Calculated properties

Compound	Symmetry	Case	Functional	E_f [eV]
TiVCN	R3m	neutral H interstitial, 28-atom cell, from the pure elements	PET-OMat-S (machine-learned potential)	1.36
Sb2Te3	-	neutral Te vacancy (6-fold site) in a sheet, under -2% of biaxial strain in its plane, 45-atom cell, Sb-rich	PET-OMat-S+D3(BJ) (machine-learned potential)	1.77
Heusler LiPd2Ge	No. 225	V(Li)^{×} defect, 32-atom supercell, elemental reference states	DFT (PBEsol)	1.31
ZrTiVN3 (zirconium titanium vanadium nitride)	No. 156	Vac(N)^{×} defect (next to 3 Ti and 3 V), 24-atom supercell, elemental reference states	MACE-MPA-0 (machine-learned potential)	2.18